First-principles data

We ran DFT-HSE06 on a pair made of O-site C and Zr-site La in m-zirconia (charge 0, spin 1/2, on the O site with 4 Zr at a mean 2.21 Å, about C1 symmetry, nucleus: Zr with 6 O at 2.03 to 2.22 Å and 1 C at 2.54 Å, 2.54 Å from the atom with the most spin) (remark: the isotropic part is numerically unsure by about 3 MHz; the isotropic part lacks core polarization) and found that its ⁹¹Zr Fermi contact term A_iso is -49.6 MHz.